Calculated properties

Q: What does r2SCAN+rVV10 on rescaled r2SCAN geometries give for the V_N–Ar complex in trigonal ditantalum nitride (Ta2N) [#162] (lowest-energy N site) (remark: not checked against measurements; the lowest interstitial has a host atom off its site, which may take a high barrier to reach; in the undisturbed crystal it would dissolve less, bind to vacancies more strongly and perhaps move faster)?
A: The log10 of the vacancy concentration per host atom required to trap 50% of the Ar at 100 °C is -16.9, the log10 of the vacancy concentration per host atom required to trap 50% of the Ar at 400 °C is -9.7 and the log10 of the vacancy concentration per host atom required to trap 50% of the Ar at 800 °C is -6.3.

Task: estimate the PBEsol on rescaled r2SCAN geometries result for the V_N–Ar complex in hexagonal tantalum nitride (TaN) [#187] (remark: not checked against measurements; the small cell strains the interstitial, raising its energy; a lower, broken-up form of the interstitial isn't counted).
Answer: log10 of the vacancy concentration per host atom required to trap 50% of the Ar at 100 °C -104.9, log10 of the vacancy concentration per host atom required to trap 50% of the Ar at 400 °C -57.9 and log10 of the vacancy concentration per host atom required to trap 50% of the Ar at 800 °C -36.2